Relaxed structures from a DFT study of As on Al's site near the interface of Al2O3 on cation-terminated In0.5Ga0.5As(001)

They can include metastable forms and reference structures, such as a clean host or a free molecule. Learned potentials proposed many of the starting structures, and made any amorphous part.

A periodic cell (Al57As49Ga28H2In28O98), relaxed in r2SCAN:
262
Lattice="11.849 0 0 0 11.7451 0 0.4268 0.5867 31.418" pbc="T T T"
In 6.536 5.62 0.02
In 0.454 0.114 0.066
Ga 9.098 3.123 0.099
O 7.875 10.593 0.119
Ga 2.663 3.294 0.23
In 11.425 6.611 0.273
In 6.136 0.067 0.441
Ga 8.974 9.278 0.848
Ga 2.914 9.185 0.873
As 4.39 4.731 1.509
As 7.655 1.807 1.661
As 10.265 4.707 1.659
As 7.544 7.463 1.748
As 1.69 1.664 1.828
As 1.554 7.471 1.827
As 10.553 10.774 1.89
As 4.441 10.638 2.012
In 0.064 3.221 3.119
In 5.935 3.27 3.081
Ga 9.033 0.366 3.229
Ga 3.118 6.082 3.181
Ga 8.899 6.073 3.246
In 6.015 8.964 3.284
In 0.093 9.114 3.324
Ga 3.023 0.352 3.4
As 1.709 4.635 4.63
As 7.655 10.537 4.625
As 4.481 1.799 4.726
As 10.329 1.84 4.715
As 7.539 4.629 4.697
As 4.351 7.59 4.729
As 10.313 7.568 4.683
As 1.704 10.547 4.797
In 6.063 0.243 6.135
In 0.12 6.123 6.118
Ga 8.976 9.076 6.136
In 11.913 0.316 6.169
Ga 3.058 3.223 6.159
Ga 8.946 3.229 6.186
In 5.998 6.142 6.173
Ga 3.049 9.079 6.23
As 7.622 1.724 7.644
As 1.696 1.762 7.636
As 4.404 4.676 7.643
As 10.352 4.684 7.622
As 1.676 7.593 7.646
As 7.602 7.634 7.625
As 10.327 10.55 7.611
As 4.45 10.552 7.639
Ga 3.074 0.285 9.08
Ga 8.993 0.263 9.107
In 6.012 3.201 9.092
In 11.933 3.212 9.121
Ga 3.053 6.136 9.103
Ga 8.994 6.165 9.067
In 6.009 9.077 9.136
In 11.907 9.073 9.082
As 7.629 4.694 10.525
As 1.68 10.551 10.506
As 4.43 1.742 10.575
As 10.36 1.717 10.599
As 1.681 4.705 10.58
As 4.424 7.563 10.592
As 10.344 7.595 10.579
As 7.622 10.553 10.58
Ga 3.061 3.235 12.007
Ga 8.986 3.248 12.004
Ga 2.997 9.055 11.956
Ga 8.963 9.055 12.027
In 11.993 0.245 12.059
In 6.084 0.329 12.055
In 6.068 6.117 12.074
In 11.957 6.162 12.09
As 4.404 10.514 13.331
As 1.72 1.793 13.486
As 7.65 1.852 13.531
As 4.453 4.638 13.522
As 10.353 4.663 13.523
As 10.352 10.492 13.468
As 7.659 7.583 13.566
As 1.661 7.686 13.565
Ga 3.126 11.987 14.789
Ga 9.081 0.331 14.865
Ga 3.09 6.166 14.9
In 5.917 9.074 14.856
In 11.891 3.154 15.013
In 5.972 3.179 15.118
Ga 9.028 6.085 15.066
In 11.752 8.987 15.104
As 7.569 10.642 16.11
As 1.563 10.733 16.19
As 1.75 4.669 16.309
As 4.444 7.6 16.444
As 4.53 1.401 16.46
As 10.451 1.571 16.53
As 7.667 4.618 16.555
As 10.321 7.441 16.748
Ga 3.117 3.044 17.532
Ga 2.77 9.091 17.451
Ga 8.805 9.246 17.659
In 6.479 6.585 17.804
Ga 9.005 2.929 17.966
In 0.583 0.516 18.109
In 0.521 6.069 18.13
In 6.521 12.04 18.05
O 1.499 7.908 18.175
O 4.497 3.767 18.485
O 7.257 8.445 18.476
O 1.761 2.235 18.642
O 9.159 10.617 18.774
O 7.983 1.609 18.896
H 9.797 3.823 18.961
O 2.606 10.073 19.081
Al 4.623 4.963 19.695
O 3.312 6.049 19.655
Al 1.157 8.684 19.703
O 5.627 10.806 19.651
O 0.784 4.787 19.797
O 6.083 5.999 19.801
Al 6.416 9.16 19.855
O 11.439 9.4 19.864
O 11.832 11.824 20.019
Al 1.231 3.112 20.079
O 4.746 8.575 20.072
Al 10.293 10.776 20.076
Al 3.933 10.171 20.225
As 4.531 2.261 20.543
O 11.967 7.199 20.545
Al 8.178 1.429 20.703
Al 3.643 7.318 20.728
O 11.57 2.591 20.804
O 6.408 2.044 20.892
O 2.331 8.41 21.014
O 9.722 0.574 21.102
O 5.051 3.919 21.131
O 2.65 3.15 21.176
Al 0.64 5.728 21.294
O 7.141 8.291 21.25
O 8.661 3.112 21.44
Al 6.283 6.719 21.439
Al 10.959 8.48 21.386
O 9.551 9.724 21.423
Al 11.515 0.925 21.638
Al 10.405 3.372 21.914
Al 6.892 3.64 21.865
O 3.253 10.606 21.879
O 7.493 11.848 21.87
O 4.416 1.201 22.11
O 4.649 6.864 22.083
O 11.045 5.022 22.174
O 7.039 5.388 22.322
O 2.104 5.768 22.314
O 1.341 0.979 22.371
O 9.858 7.461 22.421
Al 8.454 8.631 22.472
Al 6.139 0.996 22.566
Al 2.854 4.17 22.616
O 0.324 9.093 22.581
Al 2.134 9.261 22.556
Al 9.092 11.412 22.753
Al 2.938 12.128 22.801
O 10.945 11.479 23.056
O 11.057 2.326 23.212
O 6.628 2.634 23.291
Al 10.313 6.092 23.438
O 4.195 4.673 23.615
O 1.527 3.713 23.739
Al 3.711 6.51 23.688
O 2.917 8.14 23.689
O 8.576 9.948 23.712
Al 1.068 2.02 23.823
O 7.579 7.657 23.799
O 8.883 1.116 23.916
Al 11.829 10.256 23.893
Al 7.387 5.936 24.002
O 1.795 10.345 24.139
O 9.034 5.15 24.199
O 2.875 1.305 24.324
O 6.221 12.15 24.325
O 11.736 6.418 24.454
Al 7.386 1.727 24.58
Al 1.131 5.143 24.762
O 5.165 6.719 24.752
Al 10.335 1.633 24.868
Al 8.159 8.901 25.104
O 12.104 1.37 25.223
Al 5.038 4.768 25.214
O 6.836 4.79 25.212
O 2.642 5.868 25.249
Al 2.423 8.985 25.156
O 11.008 9.55 25.275
O 6.328 9.492 25.369
O 9.439 7.542 25.55
Al 8.563 4.11 25.688
Al 11.399 7.782 25.734
O 10.251 3.309 25.763
Al 6.085 11.184 25.824
Al 3.735 1.497 25.872
O 4.641 3.077 25.936
Al 5.365 8.094 25.866
O 7.838 2.495 26.044
O 1.248 8.301 26.245
O 0.988 4.333 26.347
O 3.735 8.739 26.283
O 9.75 12.219 26.264
O 4.589 11.807 26.493
O 8.565 9.675 26.703
Al 10.259 10.492 26.726
Al 0.75 1.021 26.849
O 4.533 5.371 26.94
Al 2.617 5.089 27.02
O 2.406 1.488 27.089
Al 11.392 3.643 27.105
Al 9.362 6.631 27.055
O 11.124 6.575 27.065
O 6.542 7.452 27.082
O 12.097 11.154 27.091
O 8.748 5.002 27.239
O 6.954 12.021 27.175
Al 8.463 1.251 27.351
Al 2.6 8.072 27.646
Al 4.87 3.663 27.706
O 11.552 2.043 27.87
O 1.911 6.428 27.998
Al 7.603 8.809 28.038
O 3.109 3.788 28.197
Al 5.587 6.323 28.157
O 10.802 9.431 28.222
Al 5.422 12.084 28.328
O 4.922 2.075 28.42
O 6.04 9.706 28.447
O 8.808 2.636 28.526
O 6.282 4.601 28.477
Al 12.096 6.18 28.452
O 8.839 7.433 28.469
O 4.148 7.536 28.479
Al 12.196 10.388 28.644
Al 3.089 1.945 28.733
Al 8.022 4.195 28.715
O 11.711 4.474 28.705
O 1.946 9.504 28.727
O 9.235 12.013 28.799
O 3.714 11.887 29.115
Al 10.551 1.382 29.227
Al 9.97 8.446 29.464
Al 5.19 8.562 29.455
O 8.415 9.472 29.525
O 11.416 7.161 29.684
O 11.732 11.749 29.739
O 6.204 7.119 29.756
Al 3.024 10.474 29.77
Al 8.066 11.135 29.778
O 6.521 12.026 29.814
O 1.721 2.11 29.898
Al 0.633 3.513 30.016
O 8.335 4.729 30.428
O 10.889 2.647 30.573
O 4.187 9.397 30.605
H 4.132 3.233 30.679
O 1.489 4.626 31.06
O 10.451 8.808 31.177
O 2.147 10.795 31.258

A periodic cell (Al57As49Ga28H2In28O98, charge +2), relaxed in r2SCAN:
262
Lattice="11.849 0 0 0 11.7451 0 0.4268 0.5867 31.418" pbc="T T T"
In 6.533 5.668 0.026
In 0.505 0.102 0.103
Ga 9.09 3.146 0.096
O 7.909 10.605 0.158
Ga 2.69 3.328 0.255
In 11.432 6.624 0.282
In 6.153 0.063 0.486
Ga 2.938 9.156 0.868
Ga 9.001 9.284 0.884
As 4.412 4.751 1.517
As 7.675 1.818 1.665
As 10.277 4.712 1.657
As 1.724 1.678 1.839
As 1.571 7.46 1.831
As 7.561 7.475 1.764
As 10.586 10.781 1.904
As 4.446 10.621 2.018
In 0.078 3.226 3.119
In 5.955 3.277 3.08
Ga 9.057 0.377 3.231
Ga 3.132 6.081 3.194
Ga 8.916 6.072 3.249
In 6.031 8.967 3.3
In 0.125 9.112 3.329
Ga 3.043 0.349 3.408
As 1.726 4.63 4.638
As 7.68 10.541 4.627
As 4.505 1.799 4.724
As 10.35 1.843 4.719
As 7.558 4.627 4.7
As 4.369 7.586 4.737
As 10.335 7.569 4.679
As 1.727 10.546 4.804
In 6.083 0.244 6.13
In 0.139 6.125 6.115
Ga 9 9.073 6.13
In 11.928 0.311 6.162
Ga 3.079 3.215 6.157
Ga 8.963 3.228 6.185
In 6.016 6.135 6.171
Ga 3.071 9.076 6.231
As 1.716 1.749 7.631
As 7.641 1.72 7.647
As 4.426 4.669 7.646
As 10.371 4.682 7.618
As 1.698 7.59 7.649
As 7.628 7.624 7.618
As 10.351 10.543 7.614
As 4.471 10.551 7.638
Ga 3.086 0.272 9.071
Ga 9.01 0.253 9.095
In 6.035 3.197 9.09
In 11.955 3.205 9.095
Ga 3.071 6.13 9.093
Ga 9.013 6.157 9.057
In 6.035 9.069 9.111
In 11.936 9.073 9.081
As 7.657 4.685 10.534
As 1.704 10.544 10.529
As 4.437 1.735 10.565
As 10.382 1.713 10.582
As 1.695 4.692 10.568
As 4.449 7.564 10.578
As 10.371 7.582 10.571
As 7.647 10.53 10.573
In 6.08 0.299 12.007
In 11.999 0.253 12.047
Ga 3.067 3.223 11.985
Ga 9.022 3.231 11.989
In 6.082 6.118 12.049
Ga 3.031 9.036 11.955
Ga 8.996 9.037 12.007
In 11.97 6.14 12.07
As 4.426 10.503 13.351
As 1.708 1.815 13.496
As 7.66 1.812 13.48
As 4.453 4.638 13.494
As 10.392 4.638 13.545
As 10.377 10.475 13.464
As 1.7 7.635 13.552
As 7.697 7.558 13.555
Ga 3.11 11.998 14.748
Ga 9.073 0.305 14.812
In 5.992 9.07 14.832
Ga 3.093 6.114 14.915
In 6.011 3.183 15.006
In 11.828 8.972 15.048
In 11.96 3.209 15.084
Ga 9.056 6.061 15.05
As 1.623 10.696 16.194
As 7.583 10.666 16.16
As 4.54 1.453 16.385
As 4.519 7.556 16.39
As 10.38 1.587 16.485
As 7.674 4.545 16.536
As 1.795 4.715 16.487
As 10.414 7.42 16.695
Ga 2.931 9.075 17.39
Ga 8.797 9.086 17.506
Ga 3.03 2.88 17.588
In 6.454 6.457 17.784
In 0.409 0.456 17.985
Ga 8.913 2.855 17.981
In 6.327 12.031 18.041
O 1.567 8.033 18.156
In 0.534 6.211 18.3
O 7.361 8.206 18.395
O 1.611 2.107 18.574
O 7.862 1.514 18.918
O 4.291 3.326 19.037
H 9.674 3.682 19.052
O 2.844 10.089 19.084
O 8.741 10.218 19.097
O 3.316 6.042 19.506
Al 1.382 9.039 19.566
O 5.755 10.421 19.627
O 4.165 0.85 19.721
Al 7.216 9.358 19.743
O 0.732 4.616 19.774
Al 4.557 4.918 19.785
O 6.06 5.84 19.803
O 11.527 9.357 19.819
O 11.666 11.784 19.949
Al 1.106 2.941 20.027
Al 10.209 10.646 20.104
Al 4.046 10.85 20.146
O 11.822 6.975 20.464
As 4.346 2.318 20.629
Al 8.052 1.442 20.705
O 6.198 2.345 20.828
O 11.466 2.502 20.843
O 2.301 8.37 20.93
Al 3.066 6.831 21.003
O 9.574 0.486 21.113
O 2.588 2.865 21.094
Al 0.429 5.516 21.246
O 7.168 8.265 21.179
Al 11.038 8.356 21.326
O 4.611 4.024 21.389
Al 6.204 6.746 21.363
O 9.607 9.54 21.373
O 8.572 3.069 21.488
Al 11.445 0.834 21.626
O 3.273 10.661 21.82
O 7.308 11.991 21.881
Al 10.313 3.287 21.974
Al 6.889 3.697 21.962
O 2.099 5.66 21.986
O 4.541 6.894 21.965
O 4.314 1.314 22.217
O 10.932 4.922 22.233
O 1.26 0.937 22.406
O 6.918 5.444 22.355
Al 3.008 4.124 22.507
O 9.919 7.411 22.452
Al 8.514 8.569 22.469
O 0.377 9.076 22.514
Al 2.195 9.269 22.456
Al 5.998 1.063 22.716
Al 9.009 11.51 22.81
Al 2.831 12.056 22.907
O 10.883 11.442 23.002
O 11.014 2.327 23.278
O 6.563 2.674 23.351
Al 10.26 6.062 23.509
O 1.585 3.755 23.614
O 2.915 8.126 23.619
O 8.555 9.985 23.633
O 4.166 4.752 23.711
Al 1.024 2.068 23.816
Al 3.822 6.573 23.84
O 7.632 7.702 23.797
Al 11.83 10.241 23.81
O 8.849 1.168 23.95
O 1.851 10.39 24.026
Al 7.219 6.029 24.075
O 8.924 5.186 24.225
O 2.826 1.297 24.383
O 11.756 6.375 24.43
O 6.184 12.199 24.408
Al 7.36 1.77 24.648
O 5.341 6.841 24.689
Al 1.172 5.134 24.754
Al 10.314 1.696 24.946
Al 2.437 9.01 25.087
Al 8.197 8.954 25.078
O 6.791 4.766 25.236
O 2.634 5.968 25.229
O 11.039 9.576 25.221
O 12.099 1.439 25.25
Al 5.045 4.59 25.256
O 6.381 9.55 25.367
O 9.495 7.569 25.526
Al 8.547 4.164 25.721
Al 11.423 7.79 25.703
O 10.261 3.386 25.791
Al 3.708 1.442 25.93
Al 5.428 8.17 25.892
Al 6.101 11.204 25.908
O 4.655 2.989 25.975
O 7.864 2.539 26.075
O 1.267 8.343 26.184
O 3.758 8.759 26.196
O 9.751 0.514 26.289
O 1.055 4.306 26.316
O 4.582 11.776 26.553
O 8.608 9.713 26.672
Al 10.3 10.521 26.707
Al 0.753 1.05 26.866
O 4.538 5.352 26.875
Al 2.636 5.106 27.038
O 11.16 6.582 27.046
O 2.406 1.487 27.149
Al 11.434 3.675 27.118
Al 9.393 6.672 27.052
O 6.6 7.466 27.057
O 12.112 11.173 27.062
O 6.967 12.073 27.216
O 8.719 5.072 27.251
Al 8.477 1.304 27.417
Al 2.625 8.104 27.592
Al 4.873 3.66 27.759
O 11.552 2.069 27.877
O 1.929 6.468 27.965
Al 7.645 8.854 28.028
Al 5.617 6.342 28.119
O 3.124 3.812 28.214
O 10.829 9.457 28.202
O 4.19 7.559 28.384
O 6.048 9.717 28.383
Al 5.438 12.096 28.395
O 4.93 2.084 28.475
O 8.745 2.7 28.542
O 6.262 4.634 28.475
Al 12.121 6.221 28.457
O 8.877 7.488 28.456
Al 12.235 10.399 28.618
Al 8.007 4.255 28.737
O 11.773 4.507 28.699
O 1.987 9.522 28.676
Al 3.098 1.951 28.792
O 9.273 12.083 28.851
O 3.727 11.902 29.166
Al 10.643 1.373 29.275
Al 5.21 8.576 29.413
Al 9.997 8.49 29.466
O 8.44 9.527 29.504
O 6.216 7.138 29.724
O 11.445 7.206 29.678
O 11.805 11.749 29.73
Al 3.037 10.469 29.775
Al 8.117 11.182 29.825
O 1.719 2.132 29.923
O 6.543 12.012 29.851
Al 0.652 3.548 30.05
O 8.332 4.784 30.441
O 10.906 2.68 30.571
O 4.201 9.376 30.576
H 4.128 3.251 30.68
O 1.517 4.664 31.076
O 10.461 8.829 31.18
O 2.152 10.757 31.26

A periodic cell (Al57As49Ga28H2In28O98, charge +1, net moment 1 μB), relaxed in r2SCAN:
262
Lattice="11.849 0 0 0 11.7451 0 0.4268 0.5867 31.418" pbc="T T T"
In 6.539 5.657 0.029
In 0.5 0.101 0.102
Ga 9.095 3.138 0.095
O 7.904 10.604 0.153
Ga 2.691 3.319 0.253
In 11.434 6.623 0.284
In 6.151 0.068 0.475
Ga 2.938 9.163 0.875
Ga 8.999 9.284 0.878
As 4.41 4.751 1.511
As 7.672 1.819 1.662
As 10.276 4.711 1.653
As 1.719 1.678 1.837
As 1.569 7.465 1.832
As 7.56 7.476 1.757
As 10.582 10.783 1.899
As 4.448 10.63 2.016
In 0.078 3.23 3.119
In 5.953 3.282 3.079
Ga 9.055 0.38 3.229
Ga 3.132 6.084 3.191
Ga 8.915 6.076 3.246
In 6.032 8.972 3.295
In 0.121 9.118 3.329
Ga 3.041 0.356 3.405
As 1.725 4.637 4.631
As 7.679 10.547 4.619
As 4.5 1.808 4.717
As 10.347 1.849 4.713
As 7.555 4.636 4.693
As 4.367 7.593 4.729
As 10.331 7.575 4.673
As 1.723 10.555 4.798
In 6.081 0.253 6.121
In 0.136 6.133 6.11
Ga 8.998 9.081 6.127
In 11.927 0.321 6.163
Ga 3.078 3.226 6.155
Ga 8.961 3.237 6.18
In 6.014 6.145 6.169
Ga 3.069 9.087 6.225
As 7.632 1.733 7.631
As 1.713 1.764 7.624
As 4.423 4.681 7.638
As 10.367 4.693 7.607
As 1.692 7.604 7.634
As 7.623 7.638 7.611
As 4.472 10.563 7.623
As 10.346 10.553 7.606
Ga 3.091 0.287 9.063
Ga 8.998 0.269 9.083
In 6.035 3.211 9.087
In 11.95 3.22 9.094
Ga 3.066 6.148 9.083
Ga 9.011 6.17 9.053
In 6.032 9.086 9.111
In 11.935 9.085 9.078
As 7.654 4.704 10.523
As 1.711 10.557 10.507
As 10.361 1.732 10.559
As 4.439 1.751 10.556
As 1.69 4.717 10.553
As 4.442 7.581 10.562
As 10.366 7.598 10.561
As 7.643 10.55 10.564
In 6.08 0.316 12.015
In 11.988 0.267 12.004
Ga 9.014 3.25 11.99
Ga 3.068 3.25 11.973
In 6.078 6.142 12.04
Ga 3.033 9.055 11.954
Ga 8.992 9.055 12.006
In 11.965 6.159 12.071
As 4.418 10.524 13.346
As 1.675 1.84 13.432
As 10.397 10.492 13.436
As 7.658 1.834 13.479
As 4.452 4.669 13.479
As 10.383 4.66 13.537
As 7.68 7.586 13.542
As 1.692 7.658 13.545
Ga 3.089 0.313 14.705
Ga 9.095 0.319 14.795
Ga 3.093 6.142 14.913
In 6.005 9.123 14.851
In 5.982 3.193 15.01
Ga 9.034 6.088 15.041
In 11.98 3.233 15.06
In 11.822 8.995 15.054
As 7.617 10.707 16.146
As 1.632 10.715 16.172
As 4.512 1.453 16.337
As 4.509 7.592 16.386
As 10.418 1.622 16.457
As 7.672 4.57 16.519
As 1.801 4.732 16.478
As 10.385 7.449 16.689
Ga 2.9 9.088 17.407
Ga 8.759 9.116 17.526
Ga 3.028 2.869 17.558
In 6.434 6.466 17.776
In 0.422 0.457 17.977
Ga 9.053 2.983 17.981
In 6.432 0.415 18.083
O 1.548 8.008 18.157
In 0.476 6.2 18.265
O 7.33 8.214 18.394
O 1.601 2.127 18.56
O 8.083 1.678 18.94
H 9.88 3.921 18.911
O 4.293 3.287 19.033
O 2.76 10.086 19.093
O 8.7 10.204 19.144
O 3.356 6.02 19.508
Al 1.347 8.997 19.579
O 4.036 0.807 19.762
O 0.745 4.63 19.77
Al 4.58 4.877 19.78
O 6.082 5.804 19.802
Al 7.146 9.329 19.778
O 11.493 9.342 19.826
O 5.618 10.19 19.841
O 11.667 11.771 19.936
Al 1.11 2.953 20.019
Al 10.193 10.64 20.111
Al 3.996 10.79 20.174
O 11.822 6.986 20.476
As 4.33 2.269 20.617
Al 8.115 1.455 20.702
O 6.197 2.269 20.824
O 11.474 2.501 20.844
O 2.297 8.35 20.941
Al 3.094 6.824 20.991
O 9.615 0.484 21.134
O 2.589 2.882 21.097
Al 0.449 5.527 21.24
O 7.224 8.199 21.193
Al 11.026 8.356 21.343
O 4.653 3.987 21.387
Al 6.219 6.72 21.359
O 9.616 9.565 21.424
O 8.579 3.084 21.498
Al 11.458 0.821 21.613
Al 6.859 3.678 21.937
O 3.222 10.645 21.853
O 7.36 11.984 21.874
Al 10.322 3.29 21.975
O 2.12 5.659 21.984
O 4.558 6.888 21.973
O 4.316 1.299 22.232
O 10.955 4.923 22.231
O 1.261 0.943 22.405
O 6.923 5.421 22.36
Al 3.019 4.113 22.499
O 9.919 7.404 22.469
Al 8.513 8.557 22.487
O 0.369 9.065 22.527
Al 2.182 9.252 22.471
Al 6.021 1.05 22.668
Al 9.026 11.484 22.809
Al 2.836 12.067 22.898
O 10.901 11.448 23.033
O 11.018 2.346 23.292
O 6.567 2.661 23.335
Al 10.277 6.047 23.505
O 1.593 3.753 23.616
O 2.908 8.109 23.633
O 4.172 4.746 23.702
O 8.552 9.972 23.66
Al 1.02 2.068 23.814
Al 3.824 6.564 23.821
O 7.627 7.685 23.821
Al 11.83 10.228 23.829
O 8.86 1.153 23.95
Al 7.252 6 24.064
O 1.827 10.362 24.067
O 8.945 5.17 24.23
O 2.817 1.294 24.384
O 11.76 6.365 24.443
O 6.193 12.184 24.381
Al 7.364 1.758 24.623
O 5.32 6.81 24.715
Al 1.178 5.121 24.757
Al 10.318 1.682 24.939
Al 8.191 8.937 25.093
Al 2.427 8.989 25.103
O 6.8 4.762 25.241
O 2.642 5.944 25.241
O 11.032 9.558 25.237
O 12.101 1.438 25.254
Al 5.045 4.626 25.257
O 6.37 9.536 25.379
O 9.49 7.557 25.547
Al 8.547 4.145 25.724
Al 11.416 7.774 25.716
O 10.254 3.368 25.805
Al 3.709 1.451 25.919
Al 5.419 8.153 25.898
Al 6.098 11.203 25.883
O 4.646 3.008 25.971
O 7.855 2.52 26.064
O 1.262 8.32 26.206
O 3.75 8.743 26.214
O 9.754 0.499 26.29
O 1.052 4.295 26.322
O 4.586 11.783 26.539
O 8.602 9.699 26.687
Al 10.296 10.507 26.71
Al 0.757 1.038 26.864
O 4.539 5.354 26.897
Al 2.635 5.096 27.039
O 2.409 1.48 27.146
Al 11.434 3.66 27.119
O 11.154 6.563 27.057
Al 9.388 6.655 27.063
O 6.588 7.461 27.075
O 12.113 11.163 27.068
O 6.967 12.054 27.208
O 8.714 5.056 27.257
Al 8.473 1.289 27.404
Al 2.62 8.089 27.606
Al 4.872 3.655 27.755
O 11.558 2.056 27.882
O 1.928 6.451 27.979
Al 7.637 8.842 28.037
Al 5.61 6.334 28.136
O 3.122 3.802 28.218
O 10.828 9.446 28.208
O 4.181 7.551 28.41
O 6.046 9.713 28.405
Al 5.439 12.085 28.38
O 4.931 2.075 28.466
O 8.739 2.682 28.539
O 6.26 4.624 28.488
Al 12.119 6.205 28.464
O 8.872 7.473 28.468
Al 12.232 10.39 28.623
Al 8.003 4.238 28.737
O 11.768 4.491 28.703
O 1.982 9.512 28.69
Al 3.1 1.941 28.785
O 9.27 12.068 28.846
O 3.729 11.891 29.158
Al 10.637 1.36 29.27
Al 5.207 8.569 29.428
Al 9.995 8.479 29.47
O 8.438 9.515 29.513
O 6.214 7.132 29.737
O 11.443 7.193 29.683
O 11.799 11.739 29.735
Al 3.037 10.464 29.778
Al 8.11 11.172 29.819
O 6.542 12.012 29.844
O 1.725 2.119 29.923
Al 0.655 3.533 30.046
O 8.335 4.772 30.44
O 10.906 2.666 30.572
O 4.199 9.375 30.589
H 4.134 3.239 30.683
O 1.518 4.652 31.072
O 10.465 8.827 31.18
O 2.156 10.762 31.263
